Simulation summary

KZr3O2N2 (P63mc, No. 186) / DFT-PBEsol / crystallographic density Dx 6.03 g/cm^3 / E_hull (compound itself excluded from the hull) 59 meV/atom / density of states at the Fermi level 0.49 per eV per atom
ThFeGe2 (P21/m, No. 11) / DFT (r2SCAN) / E_form -0.5 eV atom⁻¹
Ni3CdInS2(0001) surface (R-3m, No. 166), sites: 1 / RPA, on RPBE's structures (remark: relaxed again to a volume 9% larger than its try's) / adsorption energy ΔE_ads of H at the random-phase approximation (RPA) level -0.09 eV / adsorption energy ΔE_ads of S at the random-phase approximation (RPA) level -0.57 eV / RPA adsorption energy of H relative to that of S 0.48 eV
Co2Ni3Te (P63/m, No. 176) / DFT (r2SCAN) / bulk modulus 114 GPa
LiCdGaS3 (Cc), start: r²SCAN / G0W0@r2SCAN / smallest direct energy gap from single-shot GW with r²SCAN orbitals and eigenvalues 3.98 eV / direct QP gap minus fundamental QP gap (G_0W_0 from r2SCAN) 0.00 eV
Mg16Hf15RuN32 (P-4m2) / r2SCANh (remark: the magnetic order is undecided) / maximum on-site magnetic moment 1.14 μB / saturation magnetic polarisation Js 0.03 T
zinc cyanamide (I-42d, No. 122) / r2SCAN+rVV10 / bulk modulus 81 GPa
orthorhombic dimanganese boride(112) surface (Fddd, No. 70) / DFT (r2SCAN) / specific surface energy 2.5 J/m^2